First-principles data

metallic rhodium | LAK | density of states N(E) averaged over approximately EF ± 0.2 eV 1.369 states/eV per atom | average Fermi velocity 5.876 10⁵ m/s
As2P5I3 (Cm) | LDA (remark: doubtful) | density of states N(E) averaged over approximately EF ± 0.2 eV 0.261 states/eV per atom
Ti2CN (Pmm2), +2.4% biaxial strain in the (100) plane, other dimensions held | PW91 | density of states N(E) averaged over approximately EF ± 0.2 eV 0.759 states/eV per atom | average Fermi velocity 2.160 10⁵ m/s
Mn2Co4GeSb (R-3m) | GGA-PBEsol | density of states N(E) averaged over approximately EF ± 0.2 eV 0.411 states/eV per atom | spin polarization P close to the Fermi level 18.90 % | highest spin moment of any atom 3.094 Bohr magnetons
BaSrZrNbO6 (P4mm, tetragonal), biaxially strained by -1.2% in the (100) plane | GGA-PBE | density of states N(E) averaged over approximately EF ± 0.2 eV 0.223 states/eV per atom | E_strained − E_unstrained 4.774 meV/atom | direction-averaged in-plane stress σip (positive for tension) -4.331 GPa
TaNbO4 (Cmmm), at 8 GPa | TPSS | density of states N(E) averaged over approximately EF ± 0.2 eV 0.447 states/eV per atom
C15 ZrNi2 | RPBE | density of states N(E) averaged over approximately EF ± 0.2 eV 1.012 states/eV per atom
Al4NPAs2 (Pmm2, orthorhombic) | PBE+D3(BJ) | density of states N(E) averaged over approximately EF ± 0.2 eV 0.197 states/eV per atom
AgTl4 (Im-3m, cubic), 2 GPa | GGA-PBEsol (remark: doubtful) | density of states N(E) averaged over approximately EF ± 0.2 eV 0.435 states/eV per atom
RuCo (P-3m1, trigonal) | GGA-PBE | density of states N(E) averaged over approximately EF ± 0.2 eV 1.054 states/eV per atom | average Fermi velocity 3.713 10⁵ m/s | spin polarization P close to the Fermi level -11.84 % | highest spin moment of any atom 1.477 Bohr magnetons | free-carrier plasma energy averaged over all directions 6.336 eV | intraband plasma frequency ωp (E ∥ ab) 6.227 eV
CuNiSeTe (R3m, rhombohedral), 12 GPa | GGA-PBEsol | density of states N(E) averaged over approximately EF ± 0.2 eV 0.570 states/eV per atom | average Fermi velocity 5.927 10⁵ m/s
Ti2SiO (Cmmm) | TPSS | density of states N(E) averaged over approximately EF ± 0.2 eV 0.337 states/eV per atom | average Fermi velocity 3.506 10⁵ m/s